crystal  symmetry  case  functional  remark  result
rhombohedral LiLa2FeO6  R-3, rhombohedral  neutral O self-interstitial (O_i), 40-atom supercell, elemental reference states  r²SCAN  not the ground state  defect formation energy 1.94 eV
tetragonal ordered Hf0.5Zr0.5Ir3  P4/mmm, tetragonal  Ti replacing Zr (Ti_Zr), 1-in-4 replacement  PBEsol  -  density of states within about 0.4 eV of the Fermi level 0.728 states/eV per atom
tetragonal SrPbZnReO6  I-4, tetragonal  -  PBEsol  -  density of states within about 0.4 eV of the Fermi level 0.427 states/eV per atom; spin polarisation near the Fermi level 46.32 %; largest spin moment on one atom 0.718 μB; energy of mixing from Sr2ZnReO6 and Pb2ZnReO6 in the I4/m structure 0.906 meV/atom
cubic Co2FeSi  Pm-3m, cubic  -  r²SCAN  -  lattice constant a 5.598 Å; density 7.643 g/cm³; mean distance to the nearest neighbour 2.404 Å; mean distance from Si to its 8 nearest neighbours 2.404 Å
tetragonal Fe3Pt2Ni5  P4/mmm, tetragonal  -  r²SCAN  -  volume 12.1 Å³/atom
tetragonal NbSiSe  P4/nmm, tetragonal  Ga replacing Si (Ga_Si), 1-in-8 replacement  r2SCAN+D3(BJ)-ATM  -  density of states within about 0.4 eV of the Fermi level 0.383 states/eV per atom
MgNbOsGa  F-43m  (110) surface, 11.0 Å film  r²SCAN  -  mean distance to the nearest neighbour 2.630 Å; distance between the film's outermost nuclei 10.50 Å; shortest distance between two atoms 2.547 Å
trigonal B6N3P2As  P3m1, trigonal  -  LDA  -  density of states within about 0.4 eV of the Fermi level 0.040 states/eV per atom